1. reduced-density amorphous InGaZnO4 (ρ = 5.24 g cm⁻³), Ga atom (neighbours O at 1.83, 1.84 and 1.89 Å; nearest metal Zn at 2.99 Å; 1.81 Å from the defect) with the most spin in its sphere at an O vacancy (charge +1; the missing O was bonded to 1 In, 2 Ga and 1 Zn; nearest metals Ga at 1.8 Å, Ga at 1.9 Å, In at 2.7 Å, Zn at 2.9 Å and Zn at 3.7 Å): HSE06 on r2SCAN geometries (remark: a learned potential made the glass; this form is never the stable one in HSE06) s-channel spin population in the atom's projector augmented-wave sphere 0.096 electrons, spin-up minus spin-down p occupancy of the atom's PAW sphere 0.108 electrons, nd↑ − nd↓ in the atom's PAW sphere 0.006 electrons